DFT results

formula  space group  system  functional  remark  result  expt.
orthorhombic MnTiO4  Cmmm  -  r2SCAN+U, quasi-harmonic to first order  -  αV/3 (300 K, r2SCAN+U) 5.8 ppm/°C; mean linear thermal expansion coefficient from 300 to 1000 K calculated with r2SCAN+U 7.4 ppm/°C; average Grüneisen parameter at room temperature (r2SCAN+U) 1.32; r2SCAN+U thermal pressure coefficient at room temperature 3.98 MPa/K  -
tetragonal NaHoF4  I41/a  gap: HSE06, wavelength: 589, thickness: 500  an independent-particle absorption spectrum (r2SCAN, shifted to HSE06's gap)  4f levels left out  theoretical offset of the absorption edge above Eg 0.42 eV; n(589 nm) 1.47; birefringence at a wavelength of 589 nm 0.007  NaHoF4 (hexagonal, P-6): refractive index 1.486 (in the basal plane)
monoclinic Pb4Zr3TiO12  Pm  -  HSE06  -  theoretical band gap with SOC 3.65 eV; crystallographic density Dx 7.88 g/cm^3  -
rhombohedral Ti3ON  R-3  spin-orbit: if heavy  anisotropic Eliashberg theory in r2SCAN  -  r2SCAN superconducting critical temperature from the anisotropic Eliashberg equations with any spin–orbit coupling (SOC) correction applied 8.2 K  -
hexagonal ZrI2  P63/mmc  temperature: 600, bands: hse06, carriers: holes, doping: 19  r2SCAN's bands fitted to HSE06's (with spin-orbit coupling)  -  electronic band gap used (HSE06 hybrid functional, spin-orbit effects included) 0.68 eV  -
tetragonal TiNb2O6  P42/mnm  -  r2SCAN  -  crystallographic density Dx 5.37 g/cm^3; energy above the convex hull of competing phases 29 meV per atom; atomisation energy per atom 6.79 eV atom⁻¹  -
orthorhombic CaZnPt2O6  Cmmm  -  HSE06  -  theoretical Eg^dir 2.11 eV  -
(0001) trigonal K3C4S surface  P-3m1  -  r2SCAN+rVV10  -  surface energy σ 0.16 J/m²  -
3R-MoS2  -  -  r2SCAN+D4  -  shear elastic modulus 38 GPa; E 92 GPa  MoS2 (phase not stated): Young's modulus 270 GPa (2D material)
Pd2Cu3  C2/m  -  r2SCAN  -  shear elastic modulus 49 GPa; E 134 GPa  -
orthorhombic LiSc2HfO2N2  Pmmm  -  r2SCAN  -  heat of formation -2.59 eV atom⁻¹  -
(10-10) hexagonal DyNi4B surface  P6/mmm  no spin  r2SCAN  -  surface energy σ 2.20 J/m²  -
trigonal LuCuZnAs2  P3m1  temperature: 300  r2SCAN  -  largest eigenvalue of κ_lat (r2SCAN, phonon BTE, T = 300 K) 3.54 W/mK; Tr(κL)/3 of the isotopically pure material at room temperature (BTE, r2SCAN functional) 2.90 W/mK; four-phonon (4ph) share of scattering among the phonons responsible for heat transport at room temperature from the Peierls–Boltzmann equation in r2SCAN 21.0 %; phonon MFP at 50% of cumulative κL at room temperature from the Boltzmann transport equation with r2SCAN 32.6 nm; κL along a at room temperature (BTE, r2SCAN) 3.54 W/mK; r2SCAN lattice thermal conductivity κL in the b direction at room temperature from the phonon Boltzmann equation 3.54 W/mK  -
rhombohedral Mg2Cu3Zn  R-3m  -  r2SCAN  -  shear elastic modulus 44 GPa; E 116 GPa  -
monoclinic NaVO3  Cc  -  r2SCAN  -  heat of formation -2.46 eV atom⁻¹  NaVO3 (C2/c): formation enthalpy -1145.8 kJ/mol (298 K)
trigonal Na2BaS2  P-3m1  -  r2SCAN with the gap of HSE06, with independent particles  -  film extinction coefficient at 193 nm 1.10; Re(ñ) of the film at 193 nm 2.12  -
monoclinic Na3LiMg4Al2(PO4)6  C2  -  r2SCAN  -  ε(0) 13.8  -
orthorhombic Ti3O3N2  Cmcm  -  r2SCAN  -  theoretical energy gap 1.86 eV  -
triclinic Sr3Ti2Si(BO3)6  P-1  -  r2SCAN  -  shear elastic modulus 59 GPa; E 153 GPa  -
orthorhombic SrCu10O6  C222  -  r2SCAN+U  -  κL along a at room temperature (BTE, r2SCAN+U) 1.68 W/mK; b-axis κL at room temperature from the phonon BTE with r2SCAN+U 1.87 W/mK; r²SCAN+U Boltzmann transport lattice thermal conductivity κ_lat along [001] at room temperature 1.00 W/mK; largest eigenvalue of κ_lat (r2SCAN+U, phonon BTE, T = 300 K) 1.87 W/mK; MFP above which phonons contribute half of κL at room temperature from the Boltzmann transport equation with r²SCAN+U 3.7 nm; orientation-averaged κph at room temperature with all elements monoisotopic (Boltzmann transport, r2SCAN with a Hubbard U correction) 1.52 W/mK  -
BeSiB2O6  Fdd2  temperature: 300, grain: 20  Boltzmann equation in r2SCAN  -  average κL at room temperature (BTE, r2SCAN) 44.87 W/mK; smallest principal value of the lattice thermal conductivity tensor at room temperature from the Boltzmann transport equation with r²SCAN 41.52 W/mK; lattice thermal conductivity anisotropy ratio κ_max/κ_min at room temperature (BTE, r2SCAN) 1.16; mean fractional phonon linewidth at room temperature from r²SCAN Boltzmann transport calculations 0.49 %; fractional contribution of intermode tunnelling to κph at room temperature from the phonon Boltzmann equation in r2SCAN 1.51 %; r²SCAN κl,avg at room temperature and grain size d = 20 nm 10.0 W/mK  -
monoclinic Li3MgNiO2F3  P2/m  -  r2SCAN  -  volume per atom 8.7 Å3/atom  -
willemite-II Si3N4  -  -  TASK  -  theoretical difference between the minimum direct gap and the fundamental gap with the TASK functional 0.20 eV  -
tetragonal Zr2N  I41/amd  spin-orbit: if heavy  phonons alone in r2SCAN, at 300 K  -  r2SCAN electron-phonon resistivity at room temperature, SOC-corrected where applicable 46.17 uOhm cm; r2SCAN electron mean free path at room temperature, including any spin-orbit correction 5.0 nm  -